DFT results

Sr₂Sb(0001) surface (space group R3̄m) was studied in r2SCAN+rVV10, where its surface energy equals 0.25 J/m².

Within r2SCAN+rVV10, YIrCu(110) surface (space group Imma) is found to have a surface energy of 1.91 J/m².

ordered Cd₀.₂Zn₀.₈Se(101) surface (space group I4̄m2) was studied in r2SCAN+rVV10, where its surface energy equals 0.61 J/m².

AcHf₂N₃(011̄1) surface (space group P3̄m1) was studied in DFT-r2SCAN, where its surface energy equals 1.16 J/m².

Ta₆CN₂(101̄0) surface (space group P3̄1m) was studied in DFT-r2SCAN, where its surface energy equals 3.03 J/m².

Within r2SCAN+rVV10, Zr₃Sb(110) surface (space group I4̄) is found to have a surface energy of 1.67 J/m².

Within DFT-r2SCAN, the (10-10) surface of Ba3CdNb2O9 (space group P-3m1) is found to have a surface energy of 1.02 J/m².

Within r2SCAN+U, wolframite-type MgMoO₄(111̄) surface is found to have a surface energy of 0.76 J/m².

RuGa₁₅Bi₈P₈(111̄) surface (space group C2) was studied in r2SCAN+rVV10, where its surface energy equals 0.77 J/m².

The (010) surface of TcFe4 (space group Fmmm) was studied in DFT-r2SCAN, where its surface energy equals 2.51 J/m².

TlAgS(001) surface (space group Pnma) was studied in DFT-r2SCAN, where its surface energy equals 0.25 J/m².

ordered GaSe₀.₅S₂.₅(001) surface (space group P1) was studied in r2SCAN+rVV10 (remark: may be polar), where its surface energy equals 0.26 J/m².

Cs₆OBr₄(011̄1) surface (space group R3̄c) was studied in r2SCAN+rVV10, where its surface energy equals 0.26 J/m².

Sr₅Nb₄O₁₅(011̄3) surface (space group P3̄m1) was studied in r2SCAN+rVV10, where its surface energy equals 1.16 J/m².

Within DFT-r2SCAN, Sr₃BiN(210) surface (space group Pm3̄m) is found to have a surface energy of 0.83 J/m².

Ta₃Te₄S₂(201̄) surface (space group C2/m) was studied in DFT-r2SCAN, where its surface energy equals 0.04 J/m².

Within DFT-r2SCAN, SrMg₂Cu₉(101̄1) surface (space group P6₃/mmc) is found to have a surface energy of 1.23 J/m².

Within DFT-r2SCAN, the (10-13) surface of SrPdAs (space group P63/mmc) is found to have a surface energy of 0.92 J/m².

MgFeGaO₄(110) surface (space group P4₁22) was studied in r2SCAN+U (remark: may be polar), where its surface energy equals 1.88 J/m².

Ba₃SrRu₂O₉(010) surface (space group C2/c) was studied in DFT-r2SCAN, where its surface energy equals 0.91 J/m².

Within DFT-PBEsol, LaVGe₃(303̄1) surface (space group P6₃/mmc) is found to have a surface energy of 1.35 J/m².

Within r2SCAN+rVV10, Eu₁₁Zn₆Sb₁₂(001) surface (space group C2/m) is found to have a surface energy of 0.66 J/m².

Within r2SCAN+rVV10, Zr₂TiN₃(010) surface (space group Immm) is found to have a surface energy of 1.77 J/m².

Within DFT-r2SCAN, Sc₂AsS(101̄2) surface (space group P6₃/mmc) is found to have a surface energy of 1.11 J/m².